Simulation summary

## (0001)-oriented α-Al2O3 with a hydroxylated surface (15.3 bridging OH sites/nm²), ordered monolayer of the aminosilane C15H33NSi (O-H* + R-SiMe2(NMe2) → O-SiMe2R* + HNMe2, R = undec-10-enyl), 2.56 molecules per nm², 2 per cell
r²SCAN+rVV10 on rev-vdW-DF2 geometries results
remark: this kind of calculation missed its lab check; such changes were mostly too negative
coating-induced work function change Δφ from the vacuum level shift under flat-band conditions: 0.47 eV

## pristine Pt(111), ordered monolayer of the amine C8H19N (R-NH2 → RNH2*, R = octyl), 3.75 molecules per nm², 1 per cell
r²SCAN+rVV10 on rev-vdW-DF2 geometries results
remark: this kind of calculation missed its lab check; such changes were mostly too negative
ΔΦ: -3.21 eV

## bare Ir(111), ordered monolayer of the phosphonic acid C18H39O3P (R-PO(OH)2 → RPO3H* + ½ H2, R = octadecyl), 3.93 molecules per nm², 1 per cell
BEEF-vdW on rev-vdW-DF2 geometries results
remark: this kind of calculation missed its lab check; such changes were mostly too negative
ΔΦ: -1.95 eV

## pristine Rh(111), ordered monolayer of the sulfonic acid C18H38O3S (R-SO3H → RSO3* + ½ H2, R = octadecyl), 4.6 molecules per nm², 2 per cell
r²SCAN+rVV10 on rev-vdW-DF2 geometries results
remark: this kind of calculation missed its lab check; such changes were mostly too negative
ΔΦ: -1.28 eV

## pristine Ni(111), ordered monolayer of the phosphonic acid C18H39O3P (R-PO(OH)2 → RPO3H* + ½ H2, R = octadecyl), 3.21 molecules per nm², 1 per cell
rev-vdW-DF2 results
remark: this kind of calculation missed its lab check; such changes were mostly too negative
ΔΦ: -0.96 eV

## bare tetragonal SrTiO3(001), TiO2-ended, ordered monolayer of the carboxylic acid C5H10O2 (R-COOH → RCOO* + H*, R = butyl, H* on a surface anion), 4.95 molecules per nm², 3 per cell
r²SCAN+rVV10 on rev-vdW-DF2 geometries results
remark: this kind of calculation missed its lab check; such changes were mostly too negative
coating-induced work function change Δφ from the vacuum level shift under flat-band conditions: -0.63 eV

## bare β-Ga2O3(010), ordered monolayer of the carboxylic acid C11H5F17O2 (R-COOH → RCOO* + H*, R = 1H,1H,2H,2H-perfluorodecyl, H* on a surface anion), 2.91 molecules per nm², 2 per cell
rev-vdW-DF2 results
remark: this kind of calculation missed its lab check; such changes were mostly too negative
coating-induced work function change Δφ from the vacuum level shift under flat-band conditions: -0.04 eV

## uncoated rutile-phase SnO2(110), ordered monolayer of the thiol C6HF5S (R-SH → RS* + H*, R = pentafluorophenyl, H* on a surface anion), 3.11 molecules per nm², 2 per cell
optB88-vdW on rev-vdW-DF2 geometries results
remark: this kind of calculation missed its lab check; sensitive to the slab's thickness; such changes were mostly too negative
coating-induced work function change Δφ from the vacuum level shift under flat-band conditions: -0.21 eV

## pristine Ta(110), ordered monolayer of the alkyne C12H5F17 (R-C≡CH → RCC* + ½ H2, R = 1H,1H,2H,2H-perfluorodecyl), 3.26 molecules per nm², 1 per cell
r²SCAN+rVV10 on rev-vdW-DF2 geometries results
remark: this kind of calculation missed its lab check; such changes were mostly too negative
ΔΦ: 0.43 eV

## bare (10-10) surface of AlN, ordered monolayer of the amine C4H11N (R-NH2 → RNH2*, R = butyl), 4.32 molecules per nm², 2 per cell
optB88-vdW on rev-vdW-DF2 geometries results
remark: this kind of calculation missed its lab check; such changes were mostly too negative; protons moved, so the layer isn't quite the equation's product
coating-induced work function change Δφ from the vacuum level shift under flat-band conditions: -0.37 eV

## bare NiAl(110), ordered monolayer of C6H6O (R-OH → RO* + ½ H2, R = phenyl), 3.46 molecules per nm², 2 per cell
r²SCAN+rVV10 on rev-vdW-DF2 geometries results
remark: this kind of calculation missed its lab check; such changes were mostly too negative
ΔΦ: -1.23 eV

## bare (100) surface of TiN, ordered monolayer of the carboxylic acid C12H24O3 (R-COOH → RCOO* + ½ H2, R = 11-hydroxyundecyl), 4.48 molecules per nm², 2 per cell
BEEF-vdW on rev-vdW-DF2 geometries results
remark: this kind of calculation missed its lab check; such changes were mostly too negative
ΔΦ: 0.26 eV

## pristine Al(111), ordered monolayer of the carboxylic acid C13H26O2 (R-COOH → RCOO* + ½ H2, R = dodecyl), 3.63 molecules per nm², 1 per cell
r²SCAN+rVV10 on rev-vdW-DF2 geometries results
remark: this kind of calculation missed its lab check; such changes were mostly too negative; a thicker slab binds a little more weakly
ΔΦ: -1.62 eV

## bare (110) surface of RuAl, ordered monolayer of the amine C4H11N (R-NH2 → RNH2*, R = butyl), 3.99 molecules per nm², 1 per cell
optB88-vdW on rev-vdW-DF2 geometries results
remark: this kind of calculation missed its lab check; r2SCAN+rVV10's magnetism here may be an artefact; such changes were mostly too negative; noisy by about 0.05 eV
ΔΦ: -2.59 eV

## pristine Cu(100), ordered monolayer of the phosphonic acid C6H6F9O3P (R-PO(OH)2 → RPO3H* + ½ H2, R = 1H,1H,2H,2H-perfluorohexyl), 3.16 molecules per nm², 1 per cell
r²SCAN+rVV10 on rev-vdW-DF2 geometries results
remark: this kind of calculation missed its lab check; such changes were mostly too negative
ΔΦ: -0.42 eV

## bare m-HfO2(001) surface, ordered monolayer of the sulfonic acid C6H6O3S (R-SO3H → RSO3* + H*, R = phenyl, H* on a surface anion), 2.53 molecules per nm², 2 per cell
rev-vdW-DF2 results
remark: this kind of calculation missed its lab check; such changes were mostly too negative; the surface may rebuild to a lower form; includes a rearrangement of the surface
coating-induced work function change Δφ from the vacuum level shift under flat-band conditions: -0.93 eV

## bare (10-10) surface of GaN, ordered monolayer of the carboxylic acid C12H24O2 (R-COOH → RCOO* + H*, R = undecyl, H* on a surface anion), 4.06 molecules per nm², 2 per cell
optB88-vdW on rev-vdW-DF2 geometries results
remark: this kind of calculation missed its lab check; such changes were mostly too negative
coating-induced work function change Δφ from the vacuum level shift under flat-band conditions: -0.83 eV

## pristine Pd(111), ordered monolayer of the phosphonic acid C10H6F17O3P (R-PO(OH)2 → RPO3H* + ½ H2, R = 1H,1H,2H,2H-perfluorodecyl), 3.81 molecules per nm², 1 per cell
rev-vdW-DF2 results
remark: this kind of calculation missed its lab check; r2SCAN+rVV10's magnetism here may be an artefact; such changes were mostly too negative
ΔΦ: 0.72 eV

## bare ZrN(100), ordered monolayer of the carboxylic acid C5H10O2 (R-COOH → RCOO* + ½ H2, R = butyl), 3.18 molecules per nm², 1 per cell
BEEF-vdW on rev-vdW-DF2 geometries results
remark: this kind of calculation missed its lab check; such changes were mostly too negative
ΔΦ: 0.15 eV

## bare WC(0001), ending in W, ordered monolayer of the amine C4H11N (R-NH2 → RNH2*, R = butyl), 5.47 molecules per nm², 2 per cell
optB88-vdW on rev-vdW-DF2 geometries results
remark: this kind of calculation missed its lab check; such changes were mostly too negative; noisy by about 0.05 eV
ΔΦ: -3.07 eV

## clean wz-ZnO(10-10) surface, ordered monolayer of the thiol C11H25NS (R-SH → RS* + H*, R = 11-aminoundecyl, H* on a surface anion), 4.47 molecules per nm², 3 per cell
r²SCAN+rVV10 on rev-vdW-DF2 geometries results
remark: this kind of calculation missed its lab check; such changes were mostly too negative
coating-induced work function change Δφ from the vacuum level shift under flat-band conditions: -1.66 eV

## uncoated rutile-phase TiO2(110), ordered monolayer of the sulfonic acid C10H5F17O3S (R-SO3H → RSO3* + H*, R = 1H,1H,2H,2H-perfluorodecyl, H* on a surface anion), 2.09 molecules per nm², 2 per cell
BEEF-vdW on rev-vdW-DF2 geometries results
remark: this kind of calculation missed its lab check; sensitive to the slab's thickness; such changes were mostly too negative
coating-induced work function change Δφ from the vacuum level shift under flat-band conditions: 0.00 eV

## bare Ag(111), ordered monolayer of the carboxylic acid C3H6O2 (R-COOH → RCOO* + ½ H2, R = ethyl), 3.97 molecules per nm², 2 per cell
rev-vdW-DF2 results
remark: this kind of calculation missed its lab check; such changes were mostly too negative
ΔΦ: -0.48 eV

## pristine Nb(110), ordered monolayer of the carboxylic acid C7H6O2 (R-COOH → RCOO* + ½ H2, R = phenyl), 4.34 molecules per nm², 2 per cell
r²SCAN+rVV10 on rev-vdW-DF2 geometries results
remark: this kind of calculation missed its lab check; such changes were mostly too negative; a carboxylate has bent over, and binds through its carbon too
ΔΦ: -1.31 eV